Simulation summary

crystal, case, functional, remark, result
the reaction Ru(Me-amd)2(CO)* → Ru(Me-amd)2* + CO* on Ru(0001), "Me-amd: N,N'-dimethylacetamidinate", RPBE//rev-vdW-DF2, an earlier saddle may be higher, energy barrier for the surface reaction from the adsorbed initial state 0.03 eV
decomposition of surface-bound CF4 to surface-bound CF3 and fluorine adatom on Mo(110), -, r2SCAN+rVV10//rev-vdW-DF2, the same calculation in rev-vdW-DF2 missed its lab check, energy barrier for the surface reaction from the adsorbed initial state 1.16 eV; apparent activation energy relative to the gas-phase reactant 0.95 eV